Computed values

| Compound | System | Method | Remark | Result |
|---|---|---|---|---|
| organosilica glass (SiCOH) with Si:CH3 = 3:2 (model composition Si27C18O45H54) | reaction Si-O + H2S → Si-SH + H-O of one molecule with one Si-O bond, at one 1.63 Å bond picked for a low transition state, with the attacked Si bonded to 3 O and 1 C, and the leaving O to 2 Si at an angle of 140° to the bond, before the molecule comes | r2SCAN+rVV10 | the glass is a bond-switching model | Bader atomic charge Q of the attacked silicon centre 3.15 e; leaving O Bader charge -1.65 e |
| compacted SiO2 glass | reaction Si-O + HF → Si-F + H-O of one molecule with one Si-O bond, for one 1.63 Å bond taken as typical, leaving O linking 2 Si at 131°, attacked Si 4-fold coordinated by O, before uptake of the gas molecule | r2SCAN+rVV10 | the glass is a bond-switching model | Bader atomic charge Q of the attacked silicon centre 3.26 e; leaving O Bader charge -1.63 e |
| hydrogenated amorphous silicon carbonitride (a-SiCN:H, 39 at.% H, Si36N22C28H54 cell) | reaction Si-CH3 + NH3 → Si-NH2 + CH4 of one molecule with one Si-CH3 bond, product formed by breaking one 1.87 Å Si-C bond singled out for a low TS, attacked Si center bearing 2 N and 2 C, outgoing C attached to 3 H and 1 Si with its other bonds 109°, 110° and 114° from the one that breaks | r2SCAN+rVV10 | the glass is a bond-switching model | Bader atomic charge Q of the attacked silicon centre 2.98 e; Bader charge of the molecule-derived N -1.59 e |
| hydrogenated amorphous silicon carbide (a-SiC:H, 42 at.% H, Si40C44H60 cell) | reaction Si-CH3 + NH3 → Si-NH2 + CH4 of one molecule with one Si-CH3 bond, at one 1.85 Å bond picked for a low transition state, with the attacked Si bonded to 4 C, and the leaving C to 3 H and 1 Si at angles of 105°, 111° and 116° to the bond, in the product | r2SCAN+rVV10 | the glass is a bond-switching model | Bader atomic charge Q of the attacked silicon centre 2.88 e; Bader charge of the molecule-derived N -1.64 e |
| amorphous phase of Si2N2O | reaction Si-N + H2O → Si-OH + H-N of one molecule with one Si-N bond, at one 1.75 Å bond picked as typical, with the attacked Si bonded to 1 O and 3 N, and the leaving N to 3 Si at angles of 87° and 134° to the bond, in the product | r2SCAN+rVV10 | a learned potential made the glass; other bonds change too; the attacked bond doesn't fully break | Bader atomic charge Q of the attacked silicon centre 3.14 e; leaving N Bader charge -1.96 e; Bader charge of the molecule-derived O -1.48 e; net Bader charge on the transferring H 0.44 e |
| amorphous phase of Si3N4 | reaction Si-N + H2 → Si-H + H-N of one molecule with one Si-N bond, at one 1.66 Å bond picked for a low transition state and for a low product, with the attacked Si bonded to 4 N, and the leaving N to 2 Si at an angle of 113° to the bond, before the molecule comes | r2SCAN+rVV10 | a learned potential made the glass | Bader atomic charge Q of the attacked silicon centre 3.06 e; leaving N Bader charge -2.21 e |
| organosilicate glass (SiCOH) with CH3/Si = 1 (Si22C22O33H66 model) | reaction Si-CH3 + H2O → Si-OH + CH4 of one molecule with one Si-CH3 bond, for a single bond of 1.84 Å chosen as representative, the attacked Si having 3 O and 1 C nearest neighbours and the leaving C having 3 H and 1 Si at 109°, 112° and 112° to the bond, molecule adjacent prior to reaction | r2SCAN+rVV10 | the glass is a bond-switching model | Bader atomic charge Q of the attacked silicon centre 3.15 e; leaving C Bader charge -0.79 e; Bader charge of the molecule-derived O -1.28 e; net Bader charge on the transferring H 0.63 e |
| fluorosilicate glass (SiOF) with 7% F (modelled as Si36F8O68) | reaction Si-O + NH3 → Si-NH2 + H-O of one molecule with one Si-O bond, at one 1.62 Å bond picked as typical, with the attacked Si bonded to 4 O, and the leaving O to 2 Si at an angle of 142° to the bond, with the molecule beside it, before it reacts | r2SCAN+rVV10 | the glass is a bond-switching model; other bonds change too | Bader atomic charge Q of the attacked silicon centre 3.28 e; leaving O Bader charge -1.63 e; Bader charge of the molecule-derived N -1.29 e; net Bader charge on the transferring H 0.44 e |
| hybrid organosilica glass (SiCOH) with CH2 substituted for one in four bridging oxygens (simulation cell Si32C16O48H32) | reaction Si-O + H2 → Si-H + H-O of one molecule with one Si-O bond, reaction product for one scissile bond of 1.63 Å, chosen for a low-energy TS, Si under attack linked to 3 O and 1 C, leaving-group O linked to 2 Si at 127° to that bond | r2SCAN+rVV10 | the glass is a bond-switching model | Bader atomic charge Q of the attacked silicon centre 3.03 e; leaving O Bader charge -1.45 e; q_Bader(attacking H of the molecule) -0.68 e; net Bader charge on the transferring H 0.65 e |
| SiBCN glass (H atomic fraction 8%, model stoichiometry Si28B24N54C8H10) | reaction Si-N + NH3 → Si-NH2 + H-N of one molecule with one Si-N bond, at the product geometry, for one 1.75 Å bond chosen as representative, which had 4 N around the attacked Si and 3 Si around the leaving N, at 99° and 125° to the bond | r2SCAN+rVV10 | the glass is a bond-switching model; the attacked bond doesn't fully break; the search may have missed a lower form | Bader atomic charge Q of the attacked silicon centre 3.12 e; leaving N Bader charge -2.00 e; Bader charge of the molecule-derived N -1.56 e; net Bader charge on the transferring H 0.38 e |
| amorphous organosilicate dielectric (SiCOH) averaging 0.33 methyl groups per silicon atom (simulated as Si30C10O55H30) | reaction Si-CH3 + H2O → Si-OH + CH4 of one molecule with one Si-CH3 bond, at one 1.83 Å bond picked as typical, with the attacked Si bonded to O at 1.61, O at 1.62, O at 1.64 and C at 1.83 Å, and the leaving C to 3 H and 1 Si at angles of 110°, 111° and 112° to the bond, with the molecule beside it, before it reacts | r2SCAN+rVV10 | the glass is a bond-switching model | Bader atomic charge Q of the attacked silicon centre 3.16 e; leaving C Bader charge -0.81 e; Bader charge of the molecule-derived O -1.25 e; net Bader charge on the transferring H 0.60 e |
| silicon-rich a-SiN:H ([H] = 13 at.%, cell composition Si52N56H16) | reaction Si-N + NH3 → Si-NH2 + H-N of one molecule with one Si-N bond, at one 1.78 Å bond picked as typical, with the attacked Si bonded to 3 N and 1 Si, and the leaving N to 3 Si at angles of 116° and 122° to the bond, before the molecule comes | r2SCAN+rVV10 | the glass is a bond-switching model | Bader atomic charge Q of the attacked silicon centre 2.24 e; leaving N Bader charge -2.30 e |